Cd4MnS5 (cadmium manganese sulfide) (R3m, rhombohedral), -2% (0001) biaxial strain
functional: LDA
out-of-plane strain ε⊥ for the (0001) orientation: 1.992 %

GeBi2Sb2Te7 (P3m1, trigonal), -3% (0001) biaxial strain
functional: rev-vdW-DF2
out-of-plane strain ε⊥ for the (0001) orientation: 3.360 %

2H-CuAlO2 (P63/mmc, hexagonal), -2.4% (0001) biaxial strain
functional: GGA-PBE
out-of-plane strain ε⊥ for the (0001) orientation: 0.742 %

Li2AuP (lithium gold phosphide) (P63/mmc, hexagonal), +2.4% (0001) biaxial strain
functional: GGA-PBEsol
out-of-plane strain ε⊥ for the (0001) orientation: -0.734 %

Al2NP (R3m, rhombohedral), -1.2% (0001) biaxial strain
functional: GGA-PBEsol
out-of-plane strain ε⊥ for the (0001) orientation: 0.612 %

Hf2TiS3Se3 (P3m1, trigonal), +2.4% (0001) biaxial strain
functional: PBE+D3(BJ)
out-of-plane strain ε⊥ for the (0001) orientation: -1.048 %

Si3GeO8 (R-3, rhombohedral), -1.5% (0001) biaxial strain
functional: GGA-PBEsol
out-of-plane strain ε⊥ for the (0001) orientation: 1.115 %

InTe (indium telluride) (P-6m2, hexagonal), +1.5% (0001) biaxial strain
functional: PBE+D3(BJ)
out-of-plane strain ε⊥ for the (0001) orientation: -1.332 %

intermetallic Fe3Co2Ni (P-3m1, trigonal), +1.5% (0001) biaxial strain
functional: GGA-PBEsol
out-of-plane strain ε⊥ for the (0001) orientation: -0.860 %

ScBi2FeO6 (scandium bismuth iron oxide) (R3, rhombohedral), -1% (0001) biaxial strain
functional: GGA-PBE
out-of-plane strain ε⊥ for the (0001) orientation: 0.688 %

Mg2TiGeO6 (R3, rhombohedral), -1% (0001) biaxial strain
functional: LDA
out-of-plane strain ε⊥ for the (0001) orientation: 0.728 %

YbMn2Sb2 (ytterbium manganese antimonide) (P-3m1, trigonal), -1% (0001) biaxial strain
functional: GGA-PBEsol
out-of-plane strain ε⊥ for the (0001) orientation: 0.916 %

Cr2WMoN4 (chromium tungsten molybdenum nitride) (P3m1, trigonal), +0.8% (0001) biaxial strain
functional: GGA-PBE
out-of-plane strain ε⊥ for the (0001) orientation: -0.400 %

CdZnS2 (cadmium zinc sulfide) (R3m, rhombohedral), -1% (0001) biaxial strain
functional: GGA-PBE
out-of-plane strain ε⊥ for the (0001) orientation: 0.705 %

anti-CdI2-type Ti2O, -3% (0001) biaxial strain
functional: GGA-PBE
out-of-plane strain ε⊥ for the (0001) orientation: 2.095 %

TaMoS4 (tantalum molybdenum sulfide) (P-6m2, hexagonal), +2% (0001) biaxial strain
functional: PBE+D3(BJ)
out-of-plane strain ε⊥ for the (0001) orientation: -0.465 %